Computed values

a shorted capacitor of polar (Pca21) Hf0.5Zr0.5O2 (001) between W(110) electrodes (8 cation planes thick, ordered alloy, bcc W strained to fit the film, abrupt single-domain model, polarization counted from cubic fluorite, with 1/2 O removed and 1/2 N added for each outermost cation at its top interface) was studied in LDA on r2SCAN+rVV10 geometries (remark: not checked against measurements), where its difference in average electron barrier height of the two interfaces (polarization up minus down) equals -0.36 eV and its up-polarity energy with respect to down polarity equals 0.04 J/m².
a shorted capacitor of polar (Pca21) Hf0.5Zr0.5O2 (001) between Mo(110) electrodes (8 cation planes thick, ordered alloy, bcc Mo strained to fit the film, abrupt single-domain model, polarization counted from cubic fluorite, with La in place of all the outermost cations and 1/2 O removed for each outermost cation at its top interface) was studied in LDA on r2SCAN+rVV10 geometries (remark: not checked against measurements), where its difference in average electron barrier height of the two interfaces (polarization up minus down) equals -0.28 eV and its up-polarity energy with respect to down polarity equals -0.50 J/m².